Computed values

RPBE ΔSCF on r2SCAN+rVV10 geometries predicts that a Ru atom (in C7H9Ru; bonded to 5 C, and to O and 3 Ir of the surface) of the adsorbed product of the step Ru(EtCp)2 → Ru(EtCp)* + EtCp* on Ir(111), with a quarter layer of O in fcc hollows (2×2) (coverage 0.98 per nm²) (remark: its lab check passed, but had no case like this; its calibration, in a metal, may not carry over; the product may have lower forms; less sure for a transition metal in a compound) has an EB(Ru 3d5/2) (EF = 0, calibrated to one experimental line) of 279.94 eV.